DFT results

According to rev-vdW-DF2, Rb₂TeCl₂Br₄ (#87) has a mh* (harmonic average over directions) of 1.422 m_e.

At the r2SCAN+D3(BJ) level, a freestanding sheet of 4H-AgI (layer count 4) shows a mh* (harmonic average over directions) of 0.549 m_e.

At the PBEsol level, MgCd₄S₃TeSe (#8) (remark: doubtful) shows a mh* (harmonic average over directions) of 0.306 m_e.

According to AK13, Ca₄Mg₂As₂BiSb (#8) has a mh* (harmonic average over directions) of 0.613 m_e.

At the rev-vdW-DF2 level, Mg2Al2S3Te2 (P-3m1) shows a mh* (harmonic average over directions) of 0.357 m_e.

According to r2SCAN+D3(BJ), a sheet of beta-As2Te3 (R-3m) (1 layer) has a mh* (harmonic average over directions) of 0.248 m_e.

At the TM level, BiSrO₂Cl (#11) shows a mh* (harmonic average over directions) of 1.698 m_e.

At the optB88-vdW level, MgCaSi₂P₄ (#82) shows a mh* (harmonic average over directions) of 0.453 m_e.

According to r²SCAN, GaAl₃O₄ (#5) (remark: doubtful) has a mh* (harmonic average over directions) of 1.157 m_e.

According to mTASK, a sheet of Hf3ZrS2Se6 (Pm) (1 layer) has a mh* (harmonic average over directions) of 0.236 m_e.

According to r²SCAN, AgHgSCl (Pmma) has a mh* (harmonic average over directions) of 1.528 m_e.

At the PBEsol level, B₄PAsSb₂ (#160) shows a mh* (harmonic average over directions) of 0.236 m_e.

At the r²SCAN level, Cd₃Mg₃SeSTe₄ (#8) shows a mh* (harmonic average over directions) of 0.372 m_e.

According to HSE06, Ga₂SiGeO₆ (#157) (remark: doubtful) has a mh* (harmonic average over directions) of 0.945 m_e.

According to PBEsol, K2IBr3 (C2/m) (remark: doubtful) has a mh* (harmonic average over directions) of 2.517 m_e.

At the SCAN+rVV10 level, AlCd₂AgSe₄ (#121) (remark: doubtful) shows a mh* (harmonic average over directions) of 0.408 m_e.

At the HSEsol level, a freestanding sheet of GdSI (#59) (layer count 2) shows a mh* (harmonic average over directions) of 0.406 m_e and a maximum spin magnetic moment on a single atom of 7.017 μB.

According to PBEsol, Lu₂SiGeO₇ (#8) (remark: doubtful) has a mh* (harmonic average over directions) of 2.829 m_e.

According to PBEsol, Zn₆Cd₂SeS₅Te₂ (#8) has a mh* (harmonic average over directions) of 0.252 m_e and an energy of mixing ΔE_mix (reference states: CdZn₃Se₃Te and CdZn₃S₃Te, both in space group Imm2) of 0.827 meV/atom.

According to LDA, Ga₄In₂Te₅Se (#8) has a mh* (harmonic average over directions) of 0.282 m_e.

At the r²SCAN level, Mg₆SSe₅ (#12) shows a mh* (harmonic average over directions) of 0.425 m_e.

At the r²SCAN level, BiGaNi₂Hf₂ (#122) shows a mh* (harmonic average over directions) of 0.492 m_e.

At the r2SCAN+D3(BJ) level, V₂SeS₃H₂ (#6) shows a mh* (harmonic average over directions) of 1.809 m_e, a median energy of optical transitions of 3.700 eV and an energy of mixing ΔE_mix (reference states: VSe₂H and VS₂H, both in space group R3m) of -0.544 meV/atom.

At the rev-vdW-DF2 level, BiSbSe₂Te (#160) shows a mh* (harmonic average over directions) of 0.152 m_e.